{"compound": "NdCu2Ge2", "space_group": "#139", "method": "r²SCAN", "heat of formation [eV per atom]": -0.59}
{"compound": "CaPbTe2", "space_group": "#123", "method": "optB86b-vdW", "atomic volume [Å3/atom]": 33.2}
{"compound": "MgHgZn2S4", "space_group": "#121", "method": "r2SCAN+rVV10", "rigidity modulus [GPa]": 24, "modulus of elasticity in tension [GPa]": 65}
{"compound": "HfPdAu2", "space_group": "#59", "method": "r²SCAN", "net spin moment [μB/atom]": 0.00}
{"compound": "Mg2TiSn(SO4)6", "space_group": "#146", "method": "r2SCANh", "atomic volume [Å3/atom]": 13.3}
{"compound": "Sr2Bi2S5", "space_group": "#164", "method": "r2SCAN+rVV10", "heat of formation [eV per atom]": -1.31}
{"compound": "Zr2SeS2", "space_group": "#12", "method": "r2SCAN+rVV10", "net spin moment [μB/atom]": 0.00}
{"compound": "La5B2N6", "space_group": "#12", "method": "r²SCAN", "heat of formation [eV per atom]": -1.54}
{"compound": "TbNi2GeP", "space_group": "#107", "method": "r²SCAN", "atomic volume [Å3/atom]": 14.9}
{"compound": "SrGa2O(BO3)2", "space_group": "#8", "method": "the study of doping limits (r2SCAN, against HSE06's band edges)", "p-type Fermi-level pinning energy above the valence-band maximum [eV]": 1.66}
{"compound": "Lu7HfW8O32", "space_group": "#1", "method": "r2SCAN+U", "ρ [g/cc]": 10.05, "decomposition energy ΔE_d (compound minus competing phases) [meV atom⁻¹]": 25}
{"compound": "Th4Ge3N2", "space_group": "C2/m", "system": "(31-1) surface", "method": "r²SCAN", "work function φ [eV]": 3.42}
{"compound": "TiNb3C4", "space_group": "Cmmm", "system": "(201) surface", "method": "DFT-LDA", "γ_surf [J/m²]": 1.92}
{"compound": "Hf2Os3Al", "space_group": "#166", "system": "(10-11) surface plane", "method": "r²SCAN", "γ_surf [J/m²]": 2.60}
{"compound": "ScTi2N2", "space_group": "#12", "method": "r²SCAN", "bulk modulus K [GPa]": 185}
{"compound": "Cu2CdGeTe3S", "space_group": "#8", "method": "r2SCAN+rVV10", "heat of formation [eV per atom]": -0.26}
{"compound": "Pb15ZnTe16", "space_group": "Im-3m", "method": "HSE", "atomic volume [Å3/atom]": 34.0}
{"compound": "La3YO6", "space_group": "#148", "method": "an estimate of Ce³⁺'s light (r2SCAN+U ΔSCF and a learned potential's force constants, scaled to measurement)", "estimated Ce³⁺ 5d→4f emission energy [eV]": 2.83}
{"compound": "VS2", "space_group": "R3m", "method": "r2SCAN+rVV10", "ρ [g/cc]": 3.61, "decomposition energy ΔE_d (compound minus competing phases) [meV atom⁻¹]": 15, "energy of cohesion [eV per atom]": 4.73, "density of states at the Fermi level [per eV per atom]": 0.09}
{"compound": "LaSi", "space_group": "#63", "method": "r²SCAN", "ρ [g/cc]": 5.37, "decomposition energy ΔE_d (compound minus competing phases) [meV atom⁻¹]": -33, "energy of cohesion [eV per atom]": 5.11, "density of states at the Fermi level [per eV per atom]": 0.70, "measured": "LaSi (orthorhombic, Pnma): density 5.386 g/cm³ (X-ray density)"}
{"compound": "Bi3InSe6", "space_group": "#160", "method": "vdW-DF-cx", "net spin moment [μB/atom]": 0.00}
{"compound": "Tl2CN2", "space_group": "#2", "method": "HSE", "calculated band gap [eV]": 2.13}
{"compound": "Zn2SiO4-I", "method": "HSE", "calculated minimum direct band gap [eV]": 4.78, "ρ [g/cc]": 4.22, "decomposition energy ΔE_d (compound minus competing phases) [meV atom⁻¹]": -42, "measured": "band gap 5.4 eV (willemite), density 3.9 g/cm³ (willemite)"}
{"compound": "Ga2SiTe", "space_group": "#122", "system": "(110) surface plane", "method": "band alignment in G0W0 (on r2SCAN's bands)", "quasiparticle ionisation energy (IE) from G_0W_0 [eV]": 5.56, "electron affinity χ at the G_0W_0 level [eV]": 4.01, "E_CBM − E(H⁺/H₂) at pH 7 (G0W0, vacuum energy scale) [eV]": 0.02, "hole driving force for water oxidation (G0W0, pH 7) [eV]": 0.30, "G₀W₀ minimum band-edge margin for overall water splitting at neutral pH on the lowest-energy surface [eV]": 0.02}